- BaPdSb2 [Cmcm], r2SCAN structure, axes a < c < b: PBEsol + Boltzmann transport with a constant mean free path (remark: not checked against measurements; without dispersion, so weakly bound layers or chains may lie too far apart) three-axis-averaged transverse orbital Δρ/ρ(0) at Bℓ = 100 T nm (ℓ the mean free path) 3.5 %, three-axis-averaged transverse orbital Δρ/ρ(0) at Bℓ = 1000 T nm (ℓ the mean free path) 65 %, orbital LMR at B × MFP = 100 T nm (mean of three axes) 1.6 %, orbital LMR at B × MFP = 1000 T nm (mean of three axes) 23 %
- the reaction Ru(dmpd)2(g) + 14 HCOOH(g) → Ru(s) + 28 CO(g) + 25 H2(g), dmpd: 2,4-dimethylpentadienyl: ωB97M(2) with measured sublimation enthalpies (remark: the same calculation in ωB97M-V missed its lab check) reaction enthalpy at 298 K 22.22 eV
- charge-compensated Be-doped tetragonal ZrO₂ (P42/nmc) with Be on 6.25% of cation sites and vacancies on 3.12% of O sites, no applied stress, one SQS realization with cell contents Zr₃₀Be₂O₆₂: PBEsol (remark: the same calculation in r2SCAN+rVV10 missed its lab check) mean static dielectric constant at fixed strain 40.6, lowest principal low-frequency permittivity at constant strain, electronic plus ionic 21.7, middle principal static relative permittivity at fixed strain 41.1, highest principal static k value at fixed strain 59.1
- amorphous In-Ga oxide (In:Ga = 2:1), O atom (bonded to 3 In and 1 Ga; 3.59 Å from the defect) at an O vacancy holding one H (charge +1; as H on metal; the missing O was bonded to 1 In and 2 Ga; nearest metals Ga at 2.1 Å, Ga at 2.5 Å, In at 3.1 Å, Ga at 3.2 Å and Ga at 3.6 Å): r²SCAN (remark: not checked against measurements; a learned potential made the glass; without the cell's charged background, about 0.2 eV higher per unit of positive charge; with the core hole its sign may differ) initial-state O 1s core-level shift (CLS) from the mean O binding energy in the defect-free film 0.51 eV, defect-induced initial-state shift in the O 1s binding energy of the same atom 0.25 eV
- pristine Pt(111), reaction HfCl4 → HfCl3* + Cl* at a full inhibitor layer of bis(dimethylamino)dimethylsilane (bound by SiMe2(NMe2)2 → SiC6H17N2* + ½ H2; 1.2 per nm²), less one molecule per cell,, 1.67 nm² periodic slab, gas held at 10 Pa: transition-state theory on r²SCAN+rVV10 (remark: not checked against measurements; an unconfirmed saddle; the product can fall back, so it assumes a further step that takes 1 s; with estimated vibrations) log10 of the net rate per site in s⁻¹ at 150 °C, for this reaction in the absence of competing ones -1.4, log10 of the net rate per site in s⁻¹ at 250 °C, for this reaction in the absence of competing ones -0.9, log10 of the net rate per site in s⁻¹ at 350 °C, for this reaction in the absence of competing ones -0.6
- initially bare C-type (bixbyite) Y₂O₃(111) after HCl adsorption to a surface coverage of 3.1 per square nanometer, removal of one surface atom as YCl3(g), 1.94 nm² surface cell: r²SCAN+rVV10 (remark: not checked against measurements; a rebuilt layer, which a real surface needn't reach; an upper bound) ΔE_removal at the most favorable site found, with any ligands drawn from the surface 8.06 eV
- Al/Ni-terminated NiAl(110) with one Al atom 4.2 Å below the surface replaced by Si: rev-vdW-DF2 (remark: this method missed its lab check on pure metals) substitution energy of Si for Al relative to bulk Si and bulk Al 0.40 eV
- amorphous H₁₂Si₁₀₈ (a-Si:H, 10 at.% H), reaction Si-Si + NH3 → Si-NH2 + H-Si of one molecule with one Si-Si bond, 3-bond average, typical sites: rev-vdW-DF2 on r²SCAN+rVV10 geometries (remark: barely checked against measurements; a learned potential made the glass; probably about 0.2 eV too low, to judge by coupled cluster on molecules; many such bonds gave no path; at some sites a higher saddle may lie on the way; at some sites it includes the molecule's move from another atom, where it may react more easily) activation energy relative to the molecule's lowest-energy state next to the bond 2.39 eV
- BH₂Cl/Mo(111): r²SCAN+rVV10//rev-vdW-DF2 (remark: the same calculation in rev-vdW-DF2 missed its lab check; some starts fell apart, so it may be short-lived) E_ads (negative if bound) -2.81 eV, formation energy referenced to gas-phase BH₃, HCl and H₂ -3.75 eV
- β-Si₃N₄, v_N defect, charge state +1, at the N site with 3 Si neighbors at 1.73 Å: r²SCAN (remark: the vacancy's electrons may be shared out unevenly) average Bader charge of 3 Si atoms 1.7 Å from the defect center 2.49 e, average Bader charge of 11 N atoms 2.8 Å from the defect center -2.30 e, average Bader charge of 2 Si atoms 3.4 Å from the defect center 3.09 e
- gas-phase dissociation MoO2(Me-amd)⁻ → MoO2⁻ + Me-amd, Me-amd: N,N'-dimethylacetamidinato: ωB97M-V//ωB97X-D3(BJ) (remark: not checked against measurements) energy of dissociation at 0 K 4.10 eV
- NbP [I4₁md], freestanding 0.66 nm (112) film, [11̄0] transport at 300 K, 6 atomic planes, top and bottom surfaces differ, upper one terminated by Nb: PBEsol on rescaled r²SCAN geometries (remark: not checked against measurements; functionals differ widely on its moments) width-normalized ballistic conductance 4.65 G₀/nm, area-specific ballistic conductance G_bal/A 0.554 ×10¹⁵ S/m², Sharvin conductance per unit area relative to the bulk value 7.69, σ/σ_bulk in the constant relaxation time approximation with τ = τ_bulk 3.15
- amorphous InGaZnO4 of low density (5.53 g/cm³), Ga atom (bonded to 4 O; 3.67 Å from the defect) at an O vacancy holding one H (charge +1; as H on metal; the missing O was bonded to 3 In and 1 Zn; nearest metals In at 1.8 Å, In at 2.5 Å, In at 2.8 Å, In at 2.9 Å and Zn at 3.0 Å): HSE06 on r²SCAN geometries (remark: such values missed their lab check; a learned potential made the glass) gallium-71 quadrupolar coupling C_Q -14.9 MHz
- HfO₂(1̄11) (monoclinic, hydroxylated, 2.3 terminal OH nm⁻² + 2.3 bridging OH nm⁻²), Cl atom (bonded to Si, and to Hf of the surface; Cl-Si 2.26 Å, Cl-surface Hf 2.70 Å) of intact adsorbed SiCl4, surface coverage 0.76 nm⁻²: r²SCAN ΔSCF on r²SCAN+rVV10 geometries (remark: its lab check passed, but had no case like this; at best metastable, as a reacted form is lower) Cl 2p3/2 core-electron binding energy (CEBE) from the adsorbate-free substrate's vacuum level on a scale anchored to one measured line 204.16 eV
- polar orthorhombic HfO₂ (space group 29) with cation-site Sr at 3.12% and compensating O vacancies on 1.56% of the O sublattice, (111) film, εxx = εyy = +2%, single SQS cell (Hf₃₁SrO₆₃), lowest unconstrained switching pathway found, 32 f.u. switched: LDA (remark: not checked against measurements; the path passes a structure below both polar states) polarization switching barrier 30.9 meV per formula unit
- low quartz (SiO₂), C_O–C_Si, charge +1, spin 1/2, about C1 symmetry, nucleus: O with 1 C at 1.33 Å and 1 Si at 1.67 Å, 1.33 Å from the atom with the most spin: PBEsol on HSE06 geometries isotropic ¹⁷O HFCC -8.20 MHz, ¹⁷O dipolar hyperfine coupling T (A∥ = a_iso + 2T) -30.1 MHz, CQ(¹⁷O) -8.91 MHz, integrated spin magnetization in the atom's Voronoi volume 0.169 electrons
- Ir [Fm3̄m], 1/6[112̄](111) slip, stretched by 3% perpendicular to the plane, with the work term for that constant stress included: PBEsol on r²SCAN geometries (remark: not checked against measurements) γus (normal relaxation only) 579 mJ/m², GSFE at full slip (normal relaxation only) 350 mJ/m²
- amorphous SiO2 on amorphous InGaZnO4 (model 2), model's 3 O atoms bonded to three In and one Ga in the amorphous InGaZnO4 in a stack: PBEsol on HSE06 geometries (remark: atoms' shifts narrowly missed their lab check; one small model of the interface) average initial-state binding-energy shift ΔEB of the O 1s level from its mean in the interior of the amorphous InGaZnO₄ 0.35 eV, min ΔEB(O 1s, initial state) relative to the amorphous InGaZnO₄ interior mean 0.15 eV, O 1s ΔBE_max (initial state, vs. a-InGaZnO₄ interior mean) 0.74 eV
- the reaction Ru(EtCp)2(g) + [Al(CH3)2Cl]2(g) → RuAl(s) + Al(CH3)Cl2(g) + 2.12 cyclo[C(CHCH3)CHCHCHCH](g) + 7/10 H2(g) + 2.16 CH4(g): ωB97M-V with measured sublimation enthalpies and rev-vdW-DF2's formation energy of the solid (remark: this method missed its lab check) reaction enthalpy at 298 K 2.08 eV
- gas-phase DI process e⁻ + GeCl₃(NSi₂H₆) → 2e⁻ + GeCl₃⁺ + NSi₂H₆: PBE0-D3(BJ)//ωB97X-D3(BJ) (remark: not checked against measurements) thermochemical threshold Eth(0 K) 12.21 eV
- electron-attachment-induced fragmentation of vapor-phase CCl₂I₂ into CClI₂⁻ and neutral Cl: ωB97M-V//ωB97X-D3(BJ) (remark: not checked against measurements) thermochemical threshold Eth(0 K) 0.60 eV
- a vacancy of O at the head-to-tail 90° domain wall on (101) in tetragonal PbTiO3, charge +2, defect at (0.5, 0, 0.5) of the non-polar parent's cell, one defect per 89 Å² of wall: r²SCAN+rVV10 (remark: not checked against measurements; a lower bound) DW migration barrier, defect-free, same wall area 0.043 eV
- gas-phase dissociative electron attachment e⁻ + GeMe3(NCO) → GeMe2(NCO)⁻ + CH3: B2GP-PLYP-D3(BJ)//ωB97X-D3(BJ) (remark: not checked against measurements) thermochemical threshold Eth(0 K) 1.33 eV
- vacuum-separated ZrO₂ (1̄01) slab containing 8 cation layers and constructed from the monoclinic structure (space group P21/c), adsorbate density 5 H₂O/35 Å² on each face: r²SCAN+rVV10 (remark: not checked against measurements) diagonal component of the surface stress tensor along the 5.23 Å cell edge (tension positive) 0.32 N/m, surface stress τ transverse to the 5.23 Å unit-cell edge (τ > 0 tensile) 1.52 N/m, magnitude of the shear component of the surface stress along the 5.23 Å axis 0.00 N/m